DFT results

Task: estimate the DFT-PBE result for Ga2InAl3Te4S4 (#6).
Answer: mean nearest-neighbour distance of In 2.770 Å and mean nearest-neighbour distance of Al 2.503 Å